Relaxed structures from a DFT study of a free-standing (001) film of 6 cation layers cut from β (C2/m) Ga2O3; indexed on a 12.2 × 3.0 × 5.8 Å cell, 2×1 cell, with 1 × (3 O replaced by 2 N) on each face per 37 Å² cell

They can include metastable forms, forms that only their symmetry keeps from distorting, and reference structures, such as a clean host or a free molecule. Many lattices were held, and may come from another functional. Learned potentials proposed many of the starting structures, and made any amorphous part.

A film (24 Ga, 4 N and 30 O atoms), relaxed in r2SCAN+rVV10:
58
Lattice="6.0842 0 0 1.521 6.1232 0 0 0 30.6" pbc="T T F"
O 4.663 2.747 7.004
N 1.581 5.875 7.61
Ga 4.705 1.005 7.72
O 4.721 5.893 7.706
Ga 1.615 0.638 7.923
Ga 4.7 3.959 8.389
Ga 1.53 4.271 8.633
O 1.775 2.262 8.755
O 4.575 1.889 9.376
N 6.084 4.139 9.718
O 3.139 4.234 9.693
Ga 3.056 2.257 10.455
Ga 5.997 2.356 10.588
O 2.995 0.366 10.809
O 6.141 0.379 10.815
Ga 6.082 5.52 11.033
Ga 3.054 5.471 11.163
O 1.543 2.658 11.587
O 4.496 2.741 11.737
O 3.032 5.003 12.922
O 6.083 5.087 12.852
Ga 1.525 2.193 13.384
Ga 4.543 2.164 13.46
O 3.018 1.179 13.714
O 6.091 1.201 13.698
Ga 1.506 5.418 14.048
Ga 4.568 5.402 14.046
O 1.508 3.511 14.703
O 4.567 3.507 14.749
O 6.08 5.576 15.43
O 3.04 5.572 15.467
Ga 3.039 3.668 16.1
Ga 6.086 3.656 16.094
O 3.03 1.763 16.474
O 6.09 1.76 16.522
Ga 1.524 0.741 16.85
Ga 4.555 0.757 16.784
O 1.513 4.058 17.231
O 4.573 4.04 17.269
O 1.523 0.309 18.645
O 4.547 0.328 18.556
Ga 4.562 3.463 18.985
Ga 1.554 3.638 18.994
O 3.014 2.584 19.332
O 6.128 2.637 19.536
Ga 3.079 0.71 19.811
Ga 6.011 0.63 19.867
O 4.644 4.742 20.412
N 1.476 4.852 20.434
O 4.517 1.03 21.052
O 1.591 0.725 21.239
Ga 6.165 4.009 21.353
Ga 3.053 4.932 21.452
O 3.107 3.436 22.467
Ga 4.443 1.995 22.686
Ga 1.747 2.029 22.778
N 6.135 2.851 22.785
O 3.1 1.126 23.596

A film (24 Ga, 4 N and 30 O atoms), relaxed in r2SCAN+rVV10:
58
Lattice="6.0842 0 0 1.521 6.1232 0 0 0 30.2" pbc="T T F"
O 1.633 2.74 7.015
N 4.633 5.872 7.627
Ga 1.672 1.002 7.738
O 1.689 5.889 7.725
Ga 4.667 0.636 7.937
Ga 1.668 3.948 8.404
Ga 4.582 4.264 8.641
O 4.83 2.261 8.766
O 1.541 1.897 9.392
N 3.054 4.135 9.73
O 6.19 4.231 9.706
Ga 6.106 2.261 10.477
Ga 2.963 2.358 10.611
O 3.107 0.382 10.821
O 6.047 0.368 10.821
Ga 3.049 5.522 11.033
Ga 6.104 5.475 11.166
O 4.594 2.656 11.612
O 1.462 2.74 11.759
O 3.047 5.078 12.849
O 6.083 5 12.922
Ga 4.574 2.206 13.418
Ga 1.511 2.178 13.488
O 3.056 1.197 13.699
O 6.07 1.184 13.74
Ga 1.533 5.396 14.038
Ga 4.554 5.406 14.04
O 4.56 3.527 14.736
O 1.527 3.521 14.781
O 3.04 5.584 15.419
O 6.091 5.579 15.464
Ga 3.034 3.708 16.162
Ga 6.097 3.701 16.16
O 3.061 1.798 16.46
O 6.074 1.786 16.502
Ga 1.534 0.805 16.713
Ga 4.557 0.777 16.783
O 4.568 4.104 17.279
O 1.52 4.027 17.351
O 1.584 0.24 18.441
O 4.537 0.324 18.588
Ga 4.548 3.625 19.035
Ga 1.519 3.58 19.166
O 3.083 2.61 19.379
O 6.025 2.597 19.38
Ga 6.169 0.62 19.59
Ga 3.025 0.717 19.723
O 4.462 4.87 20.493
N 1.514 4.966 20.47
O 1.507 1.081 20.809
O 4.301 0.717 21.436
Ga 6.07 4.837 21.559
Ga 2.899 5.152 21.796
Ga 4.464 2.341 22.264
Ga 1.376 1.976 22.462
O 2.88 3.213 22.475
N 6.02 3.229 22.574
O 1.414 0.237 23.185
